Relaxed structures from a DFT study of the reaction Si-CH3 + CH3OH → Si-OCH3 + CH4 of one molecule with one Si-CH3 bond in porous organosilicate glass (SiCOH) with two methyl groups to three Si (modelled as Si27C18O45H54)

They can include metastable forms, forms that only their symmetry keeps from distorting, and reference structures, such as a clean host or a free molecule. Many lattices were held, and may come from another functional. Learned potentials proposed many of the starting structures, and made any amorphous part.

A cell of the film after the reaction, with the volatile product taken out (18 C, 54 H, 46 O and 27 Si atoms), relaxed in r2SCAN+rVV10:
145
Lattice="12.8993 0.5674 -0.1927 0.5635 13.8189 0.6323 -0.2116 0.6282 13.1266" pbc="T T T"
C 6.974 7.714 0.309
O 11.912 9.401 0.298
Si 10.831 10.614 0.371
C 7.542 2.124 0.598
O 0.838 2.975 0.602
H 3.835 0.374 0.73
H 6.519 2.495 0.704
O 10.237 6.725 0.748
H 7.912 7.452 0.809
O 1.095 12.278 0.941
Si 8.166 14.137 0.897
H 6.219 7.986 1.056
O 6.976 10.742 1.146
O 9.653 13.557 1.213
O 2.073 6.14 1.347
H 8.084 2.36 1.52
O 0.828 0.635 1.803
O 11.004 11.374 1.788
O 7.093 13.32 1.814
Si 0.539 2.206 1.983
O 12.516 6.639 2.072
H 4.323 11.839 2.069
O 11.897 3.056 2.231
Si 10.894 6.647 2.233
Si 6.75 11.813 2.345
Si 10.667 12.892 2.275
O 12.033 13.738 2.318
Si 0.746 12.96 2.376
H 1.011 8.832 2.461
Si 1.159 6.412 2.666
O 10.461 5.212 2.891
H 10.687 8.992 2.939
C 5.01 11.731 2.916
O 1.511 2.789 3.148
C 10.298 8.029 3.284
C 1.327 8.143 3.251
H 9.205 8.088 3.28
Si 11.251 3.924 3.449
H 4.809 10.767 3.393
H 2.362 8.376 3.519
O 7.794 11.43 3.538
H 2.419 11.605 3.557
H 4.797 12.522 3.642
H 7.254 2.693 3.686
C 1.376 11.885 3.723
O 1.626 5.365 3.828
H 0.787 10.963 3.765
O 10.018 12.857 3.752
H 0.702 8.324 4.132
H 5.646 2.174 4.222
O 10.224 3.007 4.28
Si 1.206 3.886 4.318
H 10.62 7.882 4.321
O 12.493 4.398 4.404
C 6.659 2.415 4.561
Si 8.749 12.234 4.583
H 1.301 12.377 4.696
H 12.612 1.181 4.767
H 11.898 13.833 4.995
H 2.408 0.492 5.247
H 6.595 3.294 5.21
O 7.878 13.464 5.187
Si 7.418 0.996 5.452
Si 10.414 1.957 5.525
H 9.93 10.28 5.467
O 2.015 3.52 5.651
O 8.984 1.261 5.794
C 12.261 14.518 5.763
C 9.373 11.117 5.897
H 3.934 1.023 5.978
C 2.873 0.838 6.177
H 8.551 10.712 6.495
H 10.042 11.663 6.57
H 12.534 13.943 6.654
Si 2.049 2.357 6.804
O 10.809 2.814 6.844
O 6.655 0.724 6.859
H 12.312 5.517 6.965
O 0.52 2.019 7.23
H 3.373 13.85 7.547
Si 12.096 3.214 7.749
C 12.221 5.039 7.946
O 2.822 2.997 8.078
H 8.101 3.205 8.153
Si 6.607 1.26 8.39
H 11.332 5.446 8.438
O 5.235 2.1 8.59
H 11.843 12.386 8.584
H 0.193 4.742 8.742
H 8.989 1.807 8.752
C 8.035 2.337 8.818
O 11.889 2.463 9.18
Si 3.848 2.595 9.268
H 10.215 12.347 9.294
C 11.24 12.702 9.441
H 11.229 13.797 9.457
H 4.488 4.91 9.73
H 7.917 2.701 9.844
O 7.136 13.758 9.979
O 3.206 1.355 10.109
C 4.138 4.066 10.334
H 9.349 6.025 10.398
Si 12.067 2.679 10.772
H 3.217 4.372 10.84
O 12.235 10.429 10.884
Si 11.951 12.04 10.994
H 4.898 3.866 11.097
H 3.485 7.288 11.098
O -0.007 3.509 11.182
H 8.413 7.29 11.209
H 9.808 3.509 11.257
H 9.908 1.748 11.445
C 9.045 6.412 11.376
Si 6.892 13.366 11.518
O 0.081 0.933 11.587
C 10.436 2.692 11.623
O 0.458 12.194 11.554
O 11.315 8.081 11.66
O 7.482 11.881 11.767
H 8.442 5.648 11.875
O 5.325 13.365 11.898
Si 12.271 9.318 12.063
Si 3.991 14.275 12.081
O 1.16 5.647 12.164
C 3.505 7.245 12.19
O 2.767 13.219 12.233
O 10.917 12.251 12.256
Si 10.5 6.873 12.392
Si 0.099 4.474 12.472
H 4.176 6.433 12.485
O 0.875 8.251 12.524
O 6.959 9.414 12.508
Si 1.182 13.266 12.513
O 7.651 14.463 12.453
O 11.528 5.628 12.603
H 3.92 8.188 12.555
H 10.55 2.808 12.708
H 4.406 2.222 12.848
C 3.537 1.56 12.92
H 7.818 3.298 12.911
Si 1.824 6.969 12.858
H 6.408 7.479 12.871
H 2.644 2.191 12.979
Si 7.58 10.827 12.986
O 9.135 10.631 13.393

A cell of the film after the gas was taken out (18 C, 54 H, 45 O and 27 Si atoms), relaxed in r2SCAN+rVV10:
144
Lattice="12.8993 0.5674 -0.1927 0.5635 13.8189 0.6323 -0.2116 0.6282 13.1266" pbc="T T T"
Si 7.799 0.519 0.152
O 1.023 3.068 0.398
O 10.334 6.828 0.53
H 4.029 0.605 0.565
C 7.822 2.277 0.682
O 1.27 12.462 0.739
H 6.816 2.682 0.826
O 7.196 10.874 0.961
O 9.827 13.657 1.006
O 2.13 6.251 1.202
H 8.368 2.383 1.625
O 11.186 11.497 1.628
O 7.271 13.464 1.622
O 1.005 0.77 1.663
Si 0.701 2.343 1.797
H 4.506 11.995 1.807
O 12.573 6.793 1.929
O 12.048 3.188 2.007
Si 10.947 6.75 2.037
Si 6.928 11.953 2.144
Si 10.838 13.02 2.091
O 12.203 13.871 2.135
Si 0.917 13.1 2.192
H 1.089 8.981 2.274
Si 1.217 6.564 2.512
O 10.545 5.293 2.667
C 5.172 11.869 2.667
H 10.64 9.078 2.765
O 1.645 2.965 2.965
H 9.19 8.113 3.074
C 10.284 8.096 3.093
C 1.399 8.3 3.073
H 4.954 10.898 3.123
Si 11.365 4.025 3.226
H 2.434 8.528 3.345
H 2.588 11.718 3.345
O 7.939 11.59 3.371
H 4.944 12.648 3.402
H 0.955 11.077 3.546
C 1.546 11.997 3.517
H 7.5 2.982 3.628
O 10.169 13.014 3.561
O 1.686 5.535 3.688
H 0.769 8.491 3.948
H 5.874 2.398 4.028
O 10.358 3.072 4.043
Si 1.298 4.038 4.146
H 10.6 7.946 4.132
O 12.583 4.511 4.206
C 6.861 2.629 4.443
Si 8.892 12.415 4.4
H 1.475 12.474 4.498
H 12.788 1.302 4.579
H 12.083 13.933 4.836
H 2.58 0.677 5.046
C 11.879 0.819 4.957
O 8.018 13.659 4.978
H 6.74 3.457 5.15
Si 7.589 1.162 5.282
Si 10.581 2.07 5.323
H 10.076 10.485 5.339
O 2.1 3.678 5.484
O 9.164 1.362 5.626
C 9.51 11.33 5.745
H 4.095 1.235 5.78
C 3.04 1.02 5.98
H 8.685 10.935 6.344
H 10.171 11.895 6.411
H 12.724 14.085 6.491
Si 2.181 2.511 6.629
O 10.968 2.978 6.61
O 6.829 0.884 6.691
H 12.464 5.656 6.706
O 0.666 2.131 7.072
H 3.563 14.019 7.336
Si 12.237 3.371 7.542
C 12.401 5.197 7.698
H 8.206 3.491 7.845
O 2.944 3.167 7.9
Si 6.776 1.509 8.19
H 11.541 5.632 8.219
O 5.375 2.307 8.351
H 12.056 12.556 8.422
H 9.14 2.151 8.51
H 0.403 4.89 8.455
C 8.17 2.654 8.551
O 11.978 2.655 8.982
Si 4.004 2.794 9.069
H 10.438 12.521 9.154
C 11.467 12.867 9.291
H 11.462 13.962 9.319
H 4.626 5.122 9.489
H 8.042 3.065 9.559
O 7.363 14.065 9.85
O 3.399 1.558 9.942
C 4.303 4.281 10.111
H 9.684 6.015 10.184
Si 12.219 2.825 10.572
H 3.392 4.581 10.638
O 12.431 10.565 10.708
Si 12.19 12.182 10.829
H 5.085 4.097 10.856
H 8.625 7.246 10.885
O 0.14 3.658 10.984
H 9.958 3.601 11.142
C 9.303 6.424 11.125
H 3.782 7.515 11.102
H 7.557 9.298 11.091
O 0.264 1.07 11.32
H 10.106 1.843 11.309
O 0.721 12.306 11.37
Si 7.121 13.695 11.394
C 10.619 2.797 11.478
O 11.461 8.233 11.484
H 8.72 5.644 11.626
O 7.233 1.034 11.691
O 7.797 12.262 11.682
O 5.545 13.6 11.74
H 6.002 9.691 11.833
Si 12.453 9.446 11.882
Si 4.198 14.493 11.921
O 1.389 5.747 11.983
C 7.065 9.535 12.039
O 11.181 12.411 12.108
O 2.988 13.42 12.083
Si 10.679 6.992 12.199
C 3.717 7.376 12.185
Si 0.295 4.599 12.287
O 1.051 8.348 12.314
Si 1.392 13.428 12.315
O 11.754 5.797 12.459
H 4.36 6.535 12.46
H 10.766 2.904 12.559
H 4.623 2.436 12.68
Si 1.99 7.079 12.717
H 4.108 8.275 12.669
H 7.17 8.675 12.707
C 3.743 1.787 12.752
H 2.858 2.429 12.804
Si 7.805 11.046 12.765
H 8.128 3.515 13.061
O 9.357 10.771 13.164
O 11.913 10.162 13.253
Si 10.836 11.383 13.322

A cell of the film with the gas or its products, at a minimum along the reaction's path (19 C, 58 H, 46 O and 27 Si atoms), relaxed in r2SCAN+rVV10:
150
Lattice="13.1147 -0.3886 -0.0922 -0.3884 13.3201 0.3641 -0.1153 0.3827 12.5071" pbc="T T T"
O 2.9 0.937 0.082
O 9.49 12.983 0.347
C 11.353 3.011 0.524
H 10.788 3.949 0.548
H 12.245 7.467 0.52
Si 10.722 11.936 0.492
Si 8.374 -0.176 0.577
H 10.948 9.502 0.695
C 10.112 10.208 0.669
Si 2.014 10.874 0.798
C 11.493 6.762 0.902
O 8.157 1.372 1.023
O 0.822 4.548 0.95
Si 2.142 5.407 1.316
H 6.572 3.999 1.402
H 8.291 4.429 1.427
H 12.021 5.916 1.361
H 11.409 2.612 1.543
O 1.66 9.496 1.529
Si 2.996 0.325 1.566
H 9.57 10.11 1.616
H 10.904 7.268 1.672
O 1.629 6.858 1.834
O 11.62 12.305 1.81
O 2.384 12.034 1.867
C 7.489 3.949 1.997
O 4.463 0.653 2.142
H 3.53 3.585 2.187
H 6.43 9.479 2.34
O 7.88 12.182 2.253
Si 7.912 2.208 2.394
O 1.893 1.021 2.521
H 4.33 8.152 2.498
C 3.147 4.532 2.583
Si 1.888 8.271 2.563
H 7.33 4.529 2.912
H 4.005 5.131 2.905
O 6.702 1.498 3.232
O 9.247 2.109 3.317
C 3.585 8.354 3.274
H 7.927 9.243 3.256
C 6.937 9.71 3.282
O 12.517 10.329 3.308
Si 11.796 11.781 3.327
Si 5.5 0.439 3.366
H 2.53 4.298 3.457
Si 7.104 11.524 3.52
O 0.729 8.44 3.695
H 3.787 9.352 3.679
O 5.642 12.23 3.656
Si 1.144 0.983 3.952
H 11.273 6.204 4.104
H 3.728 7.621 4.074
H 6.369 9.252 4.096
O 10.37 11.622 4.059
O 12.679 12.828 4.178
O 0.521 2.432 4.304
Si 0.149 9.745 4.454
O 4.783 0.709 4.784
Si 9.778 1.959 4.846
H 9.839 6.898 4.89
O 7.923 11.849 4.889
O 11.192 2.751 4.952
O 2.168 0.574 5.126
C 10.79 6.386 5.07
O 1.371 10.574 5.115
O 10.073 0.397 5.186
Si 9.467 12.129 5.318
Si 12.724 2.587 5.462
H 10.58 5.41 5.516
O 12.23 8.837 5.49
Si 3.605 0.211 5.783
H 8.362 3.712 5.826
H 2.943 5.787 5.833
O 0.138 4.462 5.927
H 7.599 2.12 5.958
C 8.553 2.654 6.033
Si 11.89 7.383 6.15
H 3.733 8.839 6.166
O 3.308 11.911 6.29
O 0.201 7.019 6.521
Si 2.209 10.735 6.498
H 12.615 0.433 6.673
H 9.782 10.145 6.732
C 2.603 5.511 6.836
C 12.857 1.471 6.926
Si 0.767 5.553 6.938
C 9.904 11.225 6.857
H 2.968 4.5 7.046
C 3.044 9.162 6.952
H 8.912 2.574 7.064
H 2.296 8.376 7.098
H 10.95 11.409 7.129
H 3.712 2.111 7.33
C 3.781 1.023 7.419
H 0.757 1.869 7.43
H 3.067 6.191 7.555
O 11.174 7.668 7.586
H 12.174 1.793 7.721
O 1.157 11.208 7.659
H 9.276 11.552 7.692
H 4.748 0.783 7.873
H 3.613 9.275 7.879
H 2.991 0.685 8.1
O 0.267 5.229 8.463
O 0.004 9.261 9.006
Si 11.726 8.044 9.071
Si 0.799 10.655 9.134
H 4.551 7.082 9.242
H 2.036 3.341 9.501
H 5.171 9.55 9.462
H 10.239 9.922 9.509
H 4.378 5.402 9.757
H 3.548 2.492 9.894
Si 0.168 5.921 9.925
O 12.106 6.657 9.858
O 2.185 10.428 9.927
O -0.131 11.732 9.901
C 10.468 8.978 10.011
H 5.177 11.231 10.016
C 4.435 6.433 10.116
H 9.545 8.403 10.13
C 2.673 2.991 10.32
O 1.585 6.623 10.265
C 5 10.197 10.327
O 1.158 0.598 10.635
H 5.341 6.528 10.724
H 3.02 3.861 10.886
O 12.877 4.419 10.91
H 7.044 0.421 10.965
H 10.842 9.204 11.012
Si 3.308 10.006 11.019
Si 2.951 6.9 11.103
H 5.748 9.939 11.084
Si -0.089 12.579 11.279
Si 1.757 1.874 11.451
O 3.024 8.478 11.495
H 10.984 6.515 11.595
O 11.524 12.525 11.667
H 6.8 12.047 11.82
O 0.528 2.611 12.198
C 6.617 13.061 12.186
O 3.158 10.996 12.309
H 10.681 2.672 12.425
Si -0.201 4.041 12.446
O 10.471 6.724 12.392
H 9.321 10.294 12.369
O 0.607 11.692 12.441
O 2.919 6.024 12.472
H 5.603 13.094 12.6

A cell of the film with the gas or its products, at a minimum along the reaction's path (19 C, 58 H, 46 O and 27 Si atoms), relaxed in r2SCAN+rVV10:
150
Lattice="13.1147 -0.3886 -0.0922 -0.3884 13.3201 0.3641 -0.1153 0.3827 12.5071" pbc="T T T"
O 9.937 -0.207 0.045
H 11.113 4.319 0.113
C 11.663 3.376 0.195
O 3.206 1.082 0.274
C 10.467 10.391 0.413
H 5.764 12.947 0.36
H 11.377 9.785 0.479
Si 10.876 12.185 0.529
Si 8.477 -0.09 0.746
O 1.028 5.061 0.78
Si 2.132 11.063 0.779
H 11.594 3.029 1.232
H 8.756 4.658 1.205
Si 2.469 5.659 1.233
H 9.799 10.092 1.228
O 8.296 1.416 1.34
O 1.836 9.613 1.4
Si 3.204 0.396 1.73
H 3.654 3.58 1.73
O 2.546 12.119 1.938
O 11.63 12.5 1.941
O 2.159 7.047 2.004
C 3.378 4.473 2.301
C 8.575 4.682 2.285
O 8.059 12.166 2.347
O 4.653 0.622 2.394
H 8.123 5.641 2.549
H 4.637 8.801 2.48
H 6.938 9.353 2.523
Si 2.217 8.55 2.57
O 2.08 1.088 2.662
O 7.666 3.652 2.665
H 4.303 4.905 2.698
Si 8.073 2.092 2.794
H 9.533 4.581 2.811
H 2.752 4.151 3.139
C 3.88 8.919 3.263
O 12.745 10.522 3.271
Si 11.931 11.92 3.413
H 8.395 9.32 3.53
C 7.359 9.674 3.48
Si 5.661 0.292 3.611
O 6.866 1.359 3.581
O 9.444 1.922 3.631
H 3.949 9.945 3.641
O 1.043 8.679 3.691
Si 7.348 11.503 3.652
O 5.833 12.103 3.774
Si 1.309 1.071 4.081
H 11.414 6.249 4.098
H 4.136 8.234 4.079
O 10.571 11.631 4.227
H 6.795 9.188 4.282
Si 0.328 9.92 4.436
O -0.325 13.372 4.36
O 0.749 2.541 4.456
H 9.978 6.947 4.876
O 4.928 0.428 5.034
O 8.125 11.951 5.011
H 2.863 6.122 5.09
C 10.938 6.453 5.063
Si 10.015 1.857 5.154
O 11.392 2.709 5.168
O 1.44 10.777 5.245
O 2.306 0.61 5.258
O 12.329 8.931 5.348
O 10.362 0.313 5.528
H 10.746 5.49 5.545
Si 9.672 12.085 5.509
Si 12.95 2.7 5.612
Si 3.671 0.219 6.035
O 0.231 4.638 5.95
H 8.57 3.598 6.108
H 3.185 4.712 6.099
C 2.818 5.744 6.117
Si 12.027 7.515 6.093
H 7.863 1.989 6.317
C 8.8 2.555 6.347
H 2.537 8.398 6.387
O 0.353 7.196 6.491
Si 1.084 5.763 6.737
H 3.5 6.334 6.735
Si 2.107 10.764 6.73
H 4.035 9.251 6.789
H 9.781 9.984 6.784
O 3.19 11.97 6.813
H 12.976 0.642 6.984
C 2.971 9.163 7.033
C 10.01 11.036 6.975
C 0.094 2.089 7.232
H 11.07 11.095 7.247
H 3.879 2.308 7.327
H 9.189 2.518 7.37
C 3.906 1.235 7.546
O 11.31 7.873 7.507
H 1.13 2.155 7.581
O 0.887 11.04 7.779
H 9.419 11.372 7.834
H 12.568 2.07 7.949
H 4.875 1.015 8.005
H 2.873 8.817 8.066
H 3.126 1.018 8.283
O 1.056 5.452 8.338
H 4.829 10.294 8.945
H 4.726 7.296 9.06
Si 11.639 7.958 9.097
Si 0.57 10.788 9.343
O 12.605 9.222 9.409
O 12.413 6.599 9.529
H 4.477 5.621 9.575
H 4.684 11.916 9.63
H 2.536 3.491 9.652
H 9.534 9.023 9.735
Si 0.64 6.107 9.761
H 9.412 7.258 9.824
C 4.643 6.641 9.935
C 4.768 10.854 9.882
C 10.066 8.112 10.029
O -0.04 12.14 9.994
H 3.997 2.588 10.115
O 1.948 10.396 10.078
O 1.84 7.06 10.283
H 5.707 10.708 10.425
C 3.136 3.142 10.499
H 5.603 6.661 10.46
O 1.436 0.889 10.795
O 0.344 4.895 10.774
H 6.104 3.903 10.934
Si 3.341 10.315 10.905
H 3.513 4.015 11.041
Si 3.279 7.214 11.033
H 10.247 8.155 11.107
H 7.057 0.675 11.217
O 3.513 8.78 11.407
Si 0.075 12.941 11.393
Si 2.13 2.107 11.628
O 11.732 13.024 11.806
C 6.212 3.836 12.018
H 9.855 10.546 11.972
H 6.748 12.269 11.972
H 11.054 3.014 12.069
O 3.223 11.297 12.206
H 7.263 3.71 12.278
Si 0.186 4.369 12.31
O 0.972 2.948 12.388
H 5.651 2.977 12.391
O 3.255 6.354 12.41
C 6.639 13.27 12.401
H 5.822 4.746 12.48
O 0.681 11.962 12.536

A cell of the film after the reaction, with the volatile product taken out (18 C, 54 H, 46 O and 27 Si atoms), relaxed in r2SCAN+rVV10:
145
Lattice="13.1147 -0.3886 -0.0922 -0.3884 13.3201 0.3641 -0.1153 0.3827 12.5071" pbc="T T T"
H 11.066 4.167 0.05
O 9.963 -0.213 0.088
C 11.659 3.252 0.145
O 3.221 1.017 0.296
H 5.815 12.65 0.323
H 11.475 9.82 0.529
C 10.554 10.408 0.451
Si 10.924 12.211 0.568
Si 8.48 -0.161 0.75
H 8.476 4.41 0.809
O 0.946 5.058 0.797
Si 2.147 11.055 0.814
H 11.578 2.9 1.18
O 8.177 1.36 1.252
Si 2.384 5.65 1.27
H 9.883 10.095 1.259
O 1.79 9.61 1.414
Si 3.22 0.361 1.764
H 3.544 3.567 1.817
C 8.389 4.607 1.883
H 7.92 5.583 2.033
O 2.066 7.045 2.023
O 2.586 12.079 1.993
O 11.669 12.543 1.982
H 9.392 4.621 2.328
O 4.656 0.616 2.441
C 3.271 4.474 2.367
H 4.601 8.727 2.439
O 8.096 12.17 2.41
O 7.563 3.627 2.508
H 6.905 9.371 2.528
Si 2.177 8.546 2.583
O 2.079 1.057 2.67
Si 8.021 2.086 2.693
H 4.194 4.907 2.765
H 2.632 4.173 3.204
C 3.865 8.88 3.235
O 12.757 10.56 3.321
O 9.437 1.988 3.47
H 8.374 9.295 3.514
C 7.343 9.664 3.486
Si 11.945 11.959 3.457
Si 5.678 0.292 3.646
O 6.886 1.358 3.588
H 3.969 9.909 3.595
O 1.036 8.707 3.735
Si 7.357 11.49 3.692
O 5.847 12.102 3.809
Si 1.334 1.086 4.101
H 11.401 6.317 4.113
H 4.117 8.201 4.057
H 6.782 9.17 4.284
O 10.575 11.675 4.252
O 0.801 2.573 4.447
O -0.319 13.406 4.422
Si 0.336 9.954 4.484
H 9.969 7.009 4.905
Si 9.999 1.953 5.001
O 11.407 2.755 4.997
O 4.965 0.44 5.079
H 2.859 6.156 5.115
C 10.927 6.51 5.081
O 8.129 11.904 5.064
O 2.34 0.634 5.273
O 1.458 10.803 5.288
O 10.286 0.416 5.441
O 12.339 8.974 5.403
Si 12.931 2.735 5.547
H 10.733 5.54 5.549
Si 9.672 12.154 5.522
H 8.603 3.776 5.874
O 0.212 4.667 5.924
Si 3.695 0.242 6.068
H 3.17 4.728 6.102
C 2.803 5.76 6.135
Si 12.023 7.549 6.128
H 7.849 2.2 6.154
C 8.803 2.738 6.16
H 2.54 8.418 6.428
O 0.343 7.214 6.519
Si 1.064 5.773 6.739
H 3.478 6.339 6.77
H 4.052 9.264 6.79
Si 2.127 10.785 6.771
H 12.881 0.664 6.898
H 9.934 10.133 6.893
O 3.204 11.997 6.857
C 10.087 11.207 7.037
C 2.994 9.183 7.06
C -0.018 2.11 7.172
H 9.189 2.737 7.184
H 3.892 2.342 7.34
H 11.141 11.354 7.302
O 11.307 7.894 7.546
C 3.908 1.272 7.572
H 0.994 2.181 7.584
O 0.91 11.049 7.826
H 12.406 2.078 7.852
H 9.475 11.538 7.882
H 4.867 1.05 8.053
H 2.92 8.841 8.097
H 3.111 1.067 8.295
O 1.023 5.431 8.334
H 4.849 10.209 9.004
Si 11.647 7.965 9.135
H 4.794 7.261 9.168
O 12.61 9.231 9.449
Si 0.58 10.793 9.386
H 4.503 5.583 9.648
O 12.422 6.601 9.553
H 4.692 11.849 9.639
H 2.707 3.554 9.742
Si 0.636 6.088 9.764
H 9.545 9.022 9.803
H 9.43 7.256 9.885
C 4.778 10.796 9.924
C 4.667 6.595 10.029
O -0.028 12.148 10.033
C 10.083 8.111 10.084
O 1.95 10.392 10.132
H 4.103 2.547 10.185
O 1.856 7.022 10.273
H 5.711 10.671 10.479
C 3.266 3.128 10.583
H 5.605 6.599 10.593
O 1.468 0.92 10.781
O 0.344 4.871 10.774
Si 3.345 10.281 10.951
Si 3.265 7.175 11.076
H 7.095 0.36 11.16
H 3.677 3.95 11.178
H 10.28 8.149 11.159
O 3.492 8.742 11.45
Si 0.108 12.977 11.415
Si 2.188 2.099 11.652
O 11.774 13.07 11.847
H 11.105 2.869 12.006
H 9.958 10.552 12.004
H 6.912 12.004 12.051
Si 0.181 4.335 12.307
O 3.248 11.26 12.256
O 1.045 2.961 12.406
C 6.706 13.021 12.398
O 3.191 6.324 12.456
O 0.727 12.015 12.566

A cell of the film after the reaction, with the volatile product taken out (18 C, 54 H, 46 O and 27 Si atoms), relaxed in r2SCAN+rVV10:
145
Lattice="13.1147 -0.3886 -0.0922 -0.3884 13.3201 0.3641 -0.1153 0.3827 12.5071" pbc="T T T"
C 11.687 3.24 0.046
H 7.052 3.358 0.092
O 3.266 1.048 0.325
H 5.821 13.02 0.399
H 11.65 9.82 0.538
C 10.708 10.375 0.474
O 9.604 13.012 0.452
Si 11.001 12.192 0.554
O 0.92 5.134 0.73
Si 8.543 -0.167 0.803
Si 2.18 11.091 0.825
H 5.917 4.493 0.874
H 5.626 2.739 0.968
C 6.4 3.516 0.958
H 11.586 2.904 1.084
Si 2.349 5.689 1.269
H 10.066 10.052 1.302
O 8.446 1.322 1.449
O 1.783 9.651 1.412
Si 3.26 0.384 1.791
H 3.372 3.554 1.885
O 11.761 12.59 1.945
O 2.032 7.085 2.016
O 2.602 12.108 2.017
O 7.163 3.507 2.166
H 4.609 8.739 2.315
O 4.713 0.616 2.448
C 3.157 4.493 2.405
O 8.053 12.045 2.357
Si 2.195 8.584 2.57
H 6.864 9.253 2.598
O 2.139 1.098 2.706
Si 7.927 2.188 2.712
H 4.099 4.881 2.806
C 3.913 8.889 3.148
H 2.489 4.256 3.24
O -0.295 10.997 3.403
Si 12.001 12.004 3.427
H 8.357 9.22 3.548
C 7.324 9.584 3.532
H 4.048 9.913 3.515
O 6.95 1.264 3.633
O 9.153 2.659 3.64
Si 5.706 0.24 3.67
Si 7.346 11.413 3.68
O 1.105 8.765 3.764
O 5.84 12.039 3.826
H 4.2 8.198 3.948
O 0.102 0.13 4.056
Si 1.353 1.146 4.116
O 10.605 11.718 4.176
H 11.301 6.333 4.264
O 0.79 2.632 4.42
H 6.787 9.116 4.362
Si 0.383 10.011 4.492
O 11.401 2.909 4.922
O 10.158 0.601 5.009
Si 9.942 2.206 4.989
O 8.158 11.853 5.021
O 4.955 0.392 5.082
H 2.88 6.274 5.059
H 9.937 7.099 5.103
C 10.895 6.589 5.248
O 2.341 0.73 5.317
O 1.489 10.871 5.309
O 12.366 9.036 5.388
Si 9.678 12.305 5.383
Si 12.916 2.843 5.493
H 10.707 5.649 5.775
O 0.248 4.761 5.87
H 3.192 4.812 5.995
Si 3.694 0.303 6.099
C 2.837 5.847 6.066
Si 12.063 7.65 6.185
H 2.633 8.475 6.422
H 8.001 2.288 6.471
C 9 2.738 6.48
H 8.878 3.825 6.502
O 0.384 7.297 6.534
Si 1.108 5.85 6.7
H 3.528 6.398 6.709
H 4.13 9.383 6.689
Si 2.144 10.82 6.798
H 12.763 0.786 6.862
C 3.095 9.258 7.026
H 10.11 10.532 7.014
C 10.206 11.623 7.005
O 3.143 12.087 6.965
C -0.086 2.223 7.128
H 11.259 11.855 7.198
H 4.004 2.444 7.279
H 9.502 2.431 7.403
H 0.929 2.244 7.538
C 3.977 1.385 7.555
O 11.423 8.065 7.621
H 12.36 2.231 7.807
O 0.897 10.951 7.842
H 9.612 12.032 7.829
H 4.927 1.14 8.04
H 3.1 8.917 8.065
H 3.177 1.244 8.29
O 1.098 5.468 8.287
H 4.955 10.233 9.071
Si 11.739 8.013 9.214
H 4.922 7.282 9.258
Si 0.648 10.808 9.43
O 12.513 6.624 9.542
O 12.693 9.258 9.635
Si 0.721 6.098 9.732
H 2.829 3.599 9.779
H 4.65 5.607 9.757
H 4.867 11.855 9.764
H 9.529 7.226 9.888
H 9.609 8.995 9.912
C 4.897 10.789 10.011
O 0.071 12.208 10.008
C 4.777 6.629 10.126
C 10.161 8.08 10.149
O 2.061 10.466 10.124
H 4.2 2.573 10.253
O 1.952 7.009 10.259
C 3.36 3.163 10.631
H 5.815 10.595 10.575
O 0.42 4.859 10.714
H 5.694 6.664 10.723
O 1.51 0.99 10.793
Si 3.42 10.307 10.991
Si 3.326 7.192 11.113
H 3.765 3.979 11.24
H 10.34 8.058 11.228
H 7.156 0.723 11.275
Si 0.166 13.028 11.398
O 3.513 8.763 11.488
Si 2.247 2.146 11.678
O 11.811 13.082 11.811
H 11.18 2.829 11.908
H 10.097 10.486 12.044
H 6.747 12.308 11.987
Si 0.211 4.365 12.257
O 3.307 11.282 12.299
O 1.117 3.024 12.431
H 10.949 4.513 12.426
C 6.693 13.302 12.442
O 3.221 6.345 12.496
O 0.787 12.07 12.549
